First-principles data

crystal & space group & case & method & calculated largest gap near E_F [eV] & calculated gap between the highest occupied and lowest unoccupied levels [eV] & expt. \\
\hline
rock-salt KCl & Fm-3m & - & GGA-PBE & 5.044 & 5.044 & band gap 8.7 eV (single crystal, direct) \\
AgIO3 & P63 & - & GGA-PBEsol & 2.195 & 2.195 & AgIO3 (Pca21): band gap 3.4 eV (approximate value) \\
AlAsGaSb & Pmm2 & - & PBE+D3 & 0.273 & 0.273 & - \\
Bi2MoO8Ti & C2 & neutral Bi monovacancy (V_Bi) (site 2 of 2), 24-atom supercell & GGA-PBE & 2.250 & 0.000 & - \\